Simulation summary

A sheet of Bi3SbO4Br4 was studied in LDA (remark: doubtful), where its electron affinity equals 5.12 eV.
Within PBE, a (0001) film of Rb3Bi (about 12 Å thick, with K for the outermost Rb) is found to have an electron affinity of 2.30 eV.
Within PBE, the (001) surface of LiScTe4 (P21/c) (7.0 Å film) is found to have an electron affinity of 4.19 eV.
A sheet of Ga2TeSe was studied in PBE (remark: doubtful), where its electron affinity equals 3.72 eV.
Within PBE, the Sn3SiGe2C6(010) surface (Cm) (d_slab = 15.3 Å) is found to have an electron affinity of 4.49 eV.
the SnGe2O6(001) surface (C2/c) (d_slab = 8.0 Å) was studied in LAK, where its electron affinity equals 5.72 eV.
Within PBE+D3(BJ), a sheet of BiSbS3 (Cm) (layer count 1) is found to have an electron affinity of 4.93 eV.
the iron(III) niobate(010) surface (Cmmm) (d_slab = 6.7 Å) was studied in PBEsol (remark: not the ground state), where its electron affinity equals 6.01 eV.
Experiment gives CdS (P63mc) an electron affinity of 4.5 eV. The (110) surface of rock-salt CdS (Fm-3m) (17.2 Å film) was studied in HSE06, where its electron affinity equals 4.71 eV.
the alpha-quartz germanium dioxide(0001) surface (P3121) (d_slab = 7.5 Å) was studied in PBEsol+D3, where its electron affinity equals 5.56 eV.
the ordered Mg0.5Zn0.5O(11-20) surface (R-3m) (d_slab = 9.0 Å) was studied in PBE, where its electron affinity equals 3.64 eV.
The (10-10) surface of indium aluminum oxide (InAlO3) (P63/mmc) (d_slab = 5.6 Å) was studied in PBEsol+D3, where its electron affinity equals 4.60 eV.
Within revPBE, the PbCdSSe(11-20) surface (R3m) (d_slab = 8.1 Å) is found to have an electron affinity of 3.43 eV.
Within PBEsol, the In6P3SbAs2(10-10) surface (P31m) (d_slab = 6.4 Å) is found to have an electron affinity of 4.35 eV.
Within PBE, the (11-20) surface of ZnSiN2 (R3m) (7.6 Å film) is found to have an electron affinity of 4.32 eV.
Within LDA, the AlGa2P2As(010) surface (Cm) (d_slab = 7.8 Å) is found to have an electron affinity of 4.35 eV.